{"compound": "yttrium oxide", "system": "thin (001)-oriented layer, thickness ≈ 13 Å", "method": "v2-sregTM", "electron affinity [eV]": 1.59}
{"compound": "(110)-oriented tetragonal FeBiO4 surface", "space_group": "I41md", "system": "d_slab = 9.7 Å", "method": "PBEsol", "electron affinity [eV]": 5.51}
{"compound": "(11-20)-oriented rhombohedral InGa3PAs3 surface", "space_group": "R3m", "system": "d_slab = 4.0 Å", "method": "r2SCAN", "electron affinity [eV]": 3.57}
{"compound": "(110)-oriented cubic HoOH surface", "space_group": "F-43m", "system": "d_slab = 3.7 Å", "method": "HSE06", "electron affinity [eV]": 1.29}
{"compound": "(100)-oriented tetragonal Sr2ScO3F surface", "space_group": "P4/nmm", "system": "d_slab = 6.0 Å", "method": "HSE06", "electron affinity [eV]": 1.20}
{"compound": "orthorhombic MoSSe", "space_group": "Pnnm", "system": "atomically thin sheet, 2 monolayers", "method": "r2SCAN+D3(BJ)", "electron affinity [eV]": 4.13}
{"compound": "(100)-oriented tetragonal In2GaAsSb2 surface", "space_group": "I-4m2", "system": "d_slab = 6.6 Å", "method": "r2SCAN+D3(BJ)", "electron affinity [eV]": 4.45}
{"compound": "(100)-oriented orthorhombic In2Ga3As3Sb2 surface", "space_group": "Imm2", "system": "d_slab = 4.2 Å", "method": "PBEsol", "electron affinity [eV]": 3.80}
{"compound": "(001)-oriented monoclinic calcium diselenite surface", "space_group": "C2/c", "system": "d_slab = 13.4 Å", "method": "PBEsol", "electron affinity [eV]": 3.28}
{"compound": "(100)-oriented triclinic Mo2RuTe4 surface", "space_group": "P-1", "system": "d_slab = 13.8 Å", "method": "LDA", "electron affinity [eV]": 4.59}
{"compound": "(11-20)-oriented rhombohedral KZn4P3 surface", "space_group": "R-3m", "system": "d_slab = 4.0 Å", "method": "r2SCAN+rVV10", "electron affinity [eV]": 2.33}
{"compound": "(11-20)-oriented hexagonal KZnSb surface", "space_group": "P-6m2", "system": "d_slab = 11.2 Å", "method": "r2SCAN", "electron affinity [eV]": 2.80}